{"compound": "TaGa2Al", "space_group": "I4/mmm", "method": "r2SCAN+SOC", "mean atomic volume [Å³ per atom]": 15.5}